First-principles data

Compound  Space group  Case  Theory  Remark  Result
TiN(100) (clean surface)  -  1-hexene adsorbed, 1.16 nm² cell, gas at 10 Pa  transition-state theory on r²SCAN+rVV10  not checked against measurements; crowded by its periodic images  log₁₀ of the equilibrium fractional surface coverage of the undissociated molecule at 250 °C, reactions excluded -5.6
a-InGaZnO (In:Ga:Zn = 5:1:6)  -  O atom (neighbours Zn at 1.93 Å (which has 4 O), In at 2.03 Å (6 O), In at 2.25 Å (6 O)), defect-free, quenched sample 4, 1 eV broadening, energy scale calibrated to ZnO's measured peak  r²SCAN with half a core hole  such values missed their lab check; a learned potential made the glass  O K-edge onset energy (σ = 0.25 Mb) 531.12 eV; center of gravity of the O K-edge absorption from 528 to 548 eV 538.35 eV; position of the 1st of 2 absorption peaks at the O K edge 534.0 eV; position of the 2nd of 2 oxygen K-edge absorption peaks 539.5 eV
gas-phase dissociative electron attachment e⁻ + i-C3F7OCH3 → CH3OCFCF3⁻ + CF3  -  parent molecule: heptafluoroisopropyl methyl ether  ωB97M-V//ωB97X-D3(BJ)  not checked against measurements  thermochemical threshold at 0 K 2.30 eV
bare m-HfO2(001) + 11.4 HCl(ads)/nm² in a rearranged geometry  -  1.05 nm² cell  RPBE//r²SCAN+rVV10  a rebuilt layer, which a real surface needn't reach  vacuum potential energy step change from the unmodified surface, relative to the deep-slab potential 0.39 eV
the gas-phase reaction SrEt2 → SrHEt + C2H4  -  -  r²SCAN-D4//PBE0-D3(BJ)  not checked against measurements  ΔH_rxn at 298 K 99.9 kJ/mol
iridium monosilicide (IrSi)  Pnma  anti-site disordering, long-range order parameter 0.76, where 1 is ordered and 0 random  DFT-PBEsol  the lattice partly rebuilt itself on relaxing; a cell changed shape, which a film might not allow  typical Ir–Ir NN distance 2.76 Å; typical nearest-neighbor distance from Ir to Si 2.36 Å; typical Si–Si NN distance 2.66 Å
gas-phase dissociative ionization e⁻ + GeMe(OMe) → Ge(OMe)⁺ + CH3 + 2 e⁻  -  -  r²SCAN-D4//ωB97X-D3(BJ)  not checked against measurements  thermochemical threshold at 0 K 9.16 eV
rock salt Al0.83Sc0.17N with Y on 8.33% of the cation sites  -  stress-free, one quasi-random Al36Sc8Y4N48 cell  DFT (r2SCAN)  the same calculation in r2SCAN+rVV10 missed its lab check  total energy relative to the wurtzite structure 273.8 meV per formula unit